Computed values

DFT-r2SCAN gives monoclinic Bi₂PdIrO₈ (P2/m) a largest magnetic moment from the spin density integrated over an atomic sphere of 0.60 Bohr magnetons.
r2SCAN+rVV10 predicts that monoclinic C₃H₅Cl₃MnN₂ (C2/c) has a largest magnetic moment from the spin density integrated over an atomic sphere of 4.38 Bohr magnetons and an energy difference E_non-AM − E_AM between the most stable non-altermagnetic and altermagnetic orders of -4.6 meV per magnetic atom.
r2SCAN+U predicts that trigonal Ba₃FeTc₂O₉ (P3̄m1) has a largest magnetic moment from the spin density integrated over an atomic sphere of 3.95 Bohr magnetons.
r2SCAN+U+rVV10 gives NaHgMnCl6 (C2/c) a largest magnetic moment from the spin density integrated over an atomic sphere of 3.79 Bohr magnetons.